Calculated properties

WC run on hexagonal ScTe (P-6m2, no. 187) (remark: doubtful: it includes the strain energy of another functional's geometry) finished: energy relative to the NiAs-type phase = 70.71 meV per atom
LDA run on hexagonal VP (P63/mmc, no. 194), input structure: wurtzite (B4) (remark: doubtful: it includes the strain energy of another functional's geometry) finished: energy relative to the NiAs-type phase = 453.9 meV per atom
SOGGA11-X run on zinc-blende MgSe (remark: doubtful: it includes the strain energy of another functional's geometry) finished: energy relative to the NiAs-type phase = -94.62 meV per atom